Calculated properties

At the optB88-vdW//r2SCAN+rVV10 level, the reaction O-H* + RuO4 → O-RuO3(OH)* at a full inhibitor layer of octylphosphonic acid (bound by OctPO3H2 + OH* → PC8H18O3* + H2O; 4.1 per nm²), less one molecule per cell, on amorphous SiO2 with 4.1 OH per nm² (1.45 nm² cell) (remark: not checked against measurements; an unconfirmed saddle; one patch of a glass that a learned potential made; the reference layer relaxed to a lower form; the slab has a lower form) shows a transition-state energy (relative to the separated reactants) of 0.89 eV, an activation barrier (from the adsorbed state) of 1.48 eV and a shift of the transition-state energy by the inhibitor (inhibited less uninhibited surface, each at its best site) of 0.36 eV.

At the r2SCAN+rVV10 level, the reaction [C5H7O2]* + MoO2Cl2 → Cl* + [C5H7O2]MoO2Cl* at a full inhibitor layer of acetylacetone (enol) (bound by Hacac + OH* → C5H7O2* + H2O; 3.6 per nm²), less one molecule per cell, on amorphous Al$_{2}$O$_{3}$ surface with an OH density of 7.2 nm⁻² (1.11 nm² cell) (remark: not checked against measurements; a surface atom is drawn up, over an unknown barrier; from a constrained structure, not a true saddle; one patch of a glass that a learned potential made; the slab has a lower form; the top may be a constrained point on the way into the layer) shows a transition-state energy (relative to the separated reactants) of 0.03 eV and an activation barrier (from the adsorbed state) of 0.43 eV.